First-principles data

Al4SiO8 (space group C2/m, no. 12), N substitutional on O, atomic position 4i: 0.36, 0, 0.54 by r2SCAN with HSE06 band edges → (0/-) charge transition level above the VBM 2.06 eV, (0/-) charge transition level below the CBM 4.57 eV
4H-SiC (space group P63mc), As on Si's site next to a vacancy of Si by HSE (remark: As_Si–v_Si(+1) can rearrange into a lower defect; As_Si–v_Si can rearrange into a lower defect; v_Si can rearrange into a lower defect) → pair binding energy (positive = bound) for p-type limit, EF = Ev 0.01 eV